Calculated properties

RPBE//rev-vdW-DF2 predicts that the dissociation of adsorbed H2O into adsorbed OH and H on Ru(10-15) at an EtCp precoverage of 1.8 nm⁻² (surface cell area 1.69 nm²) (remark: not checked against measurements) has an energy of reaction with all species adsorbed separately of -0.82 eV.

r2SCAN with semicore states gives a Zn atom (bonded to 4 O at 1.89 to 2.06 Å) in amorphous oxide of In and Zn in the atomic ratio 1:5 (melt-quench model no. 3, without defects) (remark: such values missed their lab check; a learned potential made the glass) an electric quadrupole interaction constant C_Q(⁶⁷Zn) of -20.9 MHz.

LAK on r2SCAN geometries predicts that an O atom (bonded to 2 In, 1 Ga and 1 Zn; 3.42 Å from the defect) at interstitial H (charge -1; as a hydroxyl; nearest metals Zn at 2.4 Å, In at 2.5 Å, Zn at 2.7 Å, In at 2.8 Å and In at 3.0 Å) in amorphous In-Ga-Zn-O (In:Ga:Zn = 4:1:1) (remark: such values missed their lab check; a learned potential made the glass; it may ionize in a larger cell; metals trap two of the electrons, and in HSE06 such forms are almost never as stable as charge +1) has a C_Q (e²qQ/h) of ¹⁷O of 2.38 MHz.

r2SCAN on HSE06 geometries predicts that Se_C in diamond (C) (charge +1, spin 1/2, about Cs symmetry, nucleus: C with 3 C at 1.50 to 1.53 Å and 1 Se at 1.79 Å, 1.79 Å from the atom with the most spin) has a Voronoi spin population of the atom of 0.106 electrons.

HSE06 on r2SCAN geometries gives a recoiling Te atom in Sb2Te3 (tetradymite structure, bonded to 3 Sb, 140-atom cell at 0 K, at r2SCAN+rVV10's lattice, kicked about 3° off [11-20], 42° from pointing at a bonded neighbour, on a line that passes 0.2 Å from the Te atom 4.3 Å ahead, one trajectory after a recoil of 8.29 eV) (remark: not checked against measurements) a stored energy E_stored of the displacement damage after structural relaxation of 2.09 eV.

HSE06 on r2SCAN geometries predicts that a Ga atom (bonded to 5 O; 2.92 Å from the defect) at interstitial H (charge -1; as H on metal; nearest metals Ga at 1.6 Å, Ga at 2.3 Å, Ga at 2.4 Å, Ga at 2.9 Å and In at 3.2 Å) in amorphous oxide of In and Ga in the atomic ratio 1:5 (remark: such values missed their lab check; a learned potential made the glass; usually not the lowest form at this charge) has a C_Q(⁷¹Ga) of 16.4 MHz.

r2SCAN (VASP) predicts that C on B's site at the coherent twin boundary on (111) in BP in F-43m (a rotation twin, charge +1) (remark: not checked against measurements; uncertain by about 0.005 eV from the potential step across the fault) has a dopant segregation energy at the site closest to the fault plane, taken from the side of the polar fault with the lower dopant energy, negative values meaning segregation is favored of 0.043 eV and a dopant segregation energy at the most favorable site near the fault, taken from the side of the polar fault with the lower dopant energy, negative values meaning segregation is favored of 0.014 eV.

r2SCAN+rVV10 gives the etch step (*Ge)(*GeH)2Ge• + XeF2(g) → (*Ge)(*GeH)2GeF + XeF(g) (the dangling bond taking F from XeF2) on (110)-oriented germanium in which every top surface atom carries one H atom (1.36 nm² surface cell) (remark: other bonds change too) a ZPE correction to the reaction energy (separated reactants → separated products) of -0.02 eV.

PBEsol predicts that substitutional Mn on the Au site at the 1/2⟨110⟩ edge dislocation in Au in Fm-3m (b = 1/2⟨110⟩, line direction ⟨112⟩, slip plane (111), defect spacing of 10.0 Å along the line) has a Mn nearest-neighbour distance in bulk of 2.85 Å, a net charge on the manganese atom from Löwdin population analysis, in the bulk of 0.52 e and a Hirshfeld magnetic moment of Mn in the bulk of 3.99 μB.

PBEsol ΔSCF on r2SCAN+rVV10 geometries predicts that a C atom (in C2H3O2; bonded to 3 H and C) of the adsorbed product of the step OH* + AcOH → OAc* + H2O on anatase TiO2(001) hydroxylated to 4.7 terminal OH groups/nm² (at a coverage of 0.78/nm²) (remark: not checked against measurements; the real surface's full reconstruction is left out; the product may have lower forms) has a C 1s XPS chemical shift referenced to the C atom bonded to C and 3 H in the free AcOH molecule of -1.12 eV.

r2SCAN+rVV10 predicts that the removal of one surface atom as PdO(g) on Pd(111) surface carrying 5.1 adsorbed oxygen atoms per nm², with no termination before adsorption (0.79 nm² surface cell) (remark: not checked against measurements; a rebuilt layer, which a real surface needn't reach; an upper bound; its electronic state is in doubt; r2SCAN+rVV10's magnetism here may be an artefact) has a minimum removal energy over the sites sampled, any ligands coming from the surface of 6.14 eV.

RPBE ΔSCF on r2SCAN+rVV10 geometries gives an F atom (bonded to C; one of 6 alike) of intact adsorbed hexafluoroacetylacetone (enol) on bare Cu(111) (coverage 1.14 per nm²) (remark: not checked against measurements) a core-level F 1s binding-energy shift (relative to F bonded to C in gaseous Hhfac, a mean over 6 such atoms, after adding the adsorbate-free surface's work function) of -2.36 eV.

r2SCAN gives the Si_Ga-Be_Ga associate in β-Ga2O3 (lowest formation energy configuration for each q) (remark: not checked against measurements) a charge-state +1 relaxation volume, Fermi level pinned to the valence band edge of -11.7 Å^3 and a relaxation volume in charge state +1 with the Fermi level at the conduction band minimum of -4.5 Å^3.

r2SCAN ΔSCF on r2SCAN+rVV10 geometries predicts that a Cl atom (bonded to Hf; accepting 2 H bonds from N; one of 4 alike) of intact adsorbed HfCl4 on TiN(111) with NH adsorbed at 100% of the lattice positions that the next N atoms would occupy (at a coverage of 1.08/nm²) (remark: not checked against measurements; an idealized termination) has a Cl 2p3/2 binding energy shift relative to Cl bonded to Hf in gas-phase HfCl4 (work function of the adsorbate-free surface added) of -5.63 eV, a Cl 2p3/2 BE shift, initial-state part (adsorbate-free surface WF added, reference: Cl bonded to Hf in gas-phase HfCl4) of -3.87 eV and a Cl 2p3/2 BE shift due to final-state effects, referenced to Cl bound to Hf in HfCl4 vapor (WF of the adsorbate-free surface added to the BE) of -1.76 eV.

r2SCAN + defect scattering theory predicts that N at a vacancy of Pd near Pd on Al's site in Pd2Al3 in P-3m1 (replacing one 2d Al atom) (remark: not checked against measurements) has a direction-averaged residual resistivity per atomic percent in the dilute limit of 35.4 μΩ cm per at.%, an a-axis residual resistivity per atomic percent in the dilute limit of 29.2 μΩ cm per at.% and a dilute-limit defect resistivity per at.% for current along c of 48.0 μΩ cm per at.%.

HSE06 gives a Ga dangling bond (backed by three N) with added NH2 near the interface of HfO2 on GaN(0001) (0.7 Å inside GaN from interface 1, HfO2/GaN on the (0001) Ga face) (remark: one site in one model; a metastable level; a lower structure may be missing; the passivant also bonds to other atoms; its depth differs with its charge; this method missed its lab check) an ε(+2/+1) − E_VBM, GaN of 1.47 eV and an ε(+1/0) − E_VBM, GaN of 0.15 eV.

LDA predicts that Pca2₁ Hf0.5Zr0.5O2 with 6.25% Mg on cation sites, compensated by vacancies on 3.12% of O sites ((111) thin film under -2% biaxial strain, one quasirandom Hf15Zr15Mg2O62 supercell) (remark: not checked against measurements) has a ⟨ε^S⟩, static relative permittivity of 23.4, an out-of-plane static relative permittivity of the film, strain-clamped of 25.1, a mean electronic dielectric constant of 5.17, a static dielectric constant along the long a axis at fixed strain of 19.0, a static dielectric constant along b at fixed strain of 23.1 and a static relative permittivity εr along the polar c-axis at constant strain of 28.2.

r2SCAN predicts that Mo3Al in Pm-3n (Cr3Si-type structure, in shear on (001) along [010], other stresses relaxed) has a lowest phonon frequency at 28% shear strain (small-supercell wavevectors, translational modes excluded, negative if imaginary) of 0.94 THz.

r2SCAN+rVV10 predicts that an unsupported 8-cation-layer HfO2 (110) slab cleaved from the tetragonal P42/nmc phase (Miller indices referred to a 3.6 × 3.6 × 5.2 Å cell, clean surface) (remark: not checked against measurements; it may have no barrier to the lower form; only metastable) has an average metal–oxygen bond distance for O bonded to 2 cations on the side with the higher vacuum level of 2.03 Å, a mean Bader charge on O atoms coordinated to 2 cations on the higher-vacuum-level face of -1.27 e, an average metal–oxygen bond distance for O bonded to 3 cations on the side with the higher vacuum level of 2.09 Å, a mean Bader charge on O atoms coordinated to 3 cations on the higher-vacuum-level face of -1.32 e, an average metal–oxygen bond distance for O bonded to 4 cations on the side with the higher vacuum level of 2.24 Å and a mean Bader charge on O atoms coordinated to 4 cations on the higher-vacuum-level face of -1.34 e.

r2SCAN+rVV10 predicts that a shorted capacitor of polar (Pca21) Hf0.5Zr0.5O2 (001) on Ti-ended TiN(111) and under RuAl(110) (8 cation planes thick, ordered alloy, rock-salt TiN and CsCl-type RuAl strained to fit the film, abrupt single-domain model, polarization counted from cubic fluorite, polarized away from the top interface, planes counted from the interface that the polarization points away from) (remark: not checked against measurements; the film became distorted at an interface) has a N(EF) in cation plane 1 of 0.073 per eV per cation, a N(EF) in cation plane 2 of 0.0044 per eV per cation, a N(EF) in cation plane 3 of 0.00039 per eV per cation, a N(EF) in cation plane 4 of 7.6e-05 per eV per cation, a N(EF) in cation plane 5 of 0.00050 per eV per cation and a N(EF) in cation plane 6 of 0.0080 per eV per cation.

PBE0-D3(BJ) on r2SCAN+rVV10 geometries gives the reaction Si-C + HBr → Si-Br + H-C of one molecule with one Si-C bond in CH2-bridged OSG (SiCOH) with CH2 at 25% of the bridging sites (modeled as Si32C16O48H32) (at a typical Si–C linkage of 1.85 Å, target Si bonded to 2 O and 2 C, leaving C to 2 H and 2 Si, with Si–C–X angles of 109°, 109° and 110°) (remark: barely checked against measurements; the glass is a bond-switching model; probably about 0.2 eV too low, to judge by coupled cluster on molecules) a transition state energy ETS (referenced to the free gas and pristine glass) of 1.46 eV and an activation energy relative to the molecule's lowest-energy state next to the bond of 1.26 eV.

PBEsol predicts that the densely packed, square-faceted A step on the (111) facet of Co in Fm-3m (unreconstructed monolayer-high step modeled by a (335) vicinal slab with 7.8 Å terraces, at the Co site having 7 neighbors within a radius of 2.94 Å) has a z − z_bulk (z along the outward normal of the vicinal surface) of -0.11 Å, an average bond length change relative to bulk of -1.9 %, an εd − EF (occupied states only) of -2.02 eV and a local magnetic moment of 1.82 μB.

B3LYP-D4/C-PCM predicts that the second intermediate in the aqueous oxidation of the Al-N bond of Al(OH)2(H2O)-NH2 (a cluster model of AlN) by Br2 (3 further explicit waters, etchant at 1 mol/L, multistep oxidation; at this point: with the bond whole and no new group other than water on the metal after the oxidant has split) has a r(Al–N_leaving) of 2.109 Å.

r2SCAN predicts that an H atom (neighbours Ga at 1.57 Å (which has 3 O); nearest O at 2.61 and 2.74 Å) at an O vacancy holding one H (charge 0; as H on metal; the missing O was bonded to 3 In and 1 Ga; nearest metals Ga at 2.1 Å, In at 2.5 Å, In at 2.7 Å, In at 3.2 Å and In at 3.2 Å) in amorphous oxide of In and Ga in the atomic ratio 1:1 (remark: a learned potential made the glass; this form is never the stable one in HSE06) has a s-orbital spin population in the atom's PAW sphere of 0.007 electrons.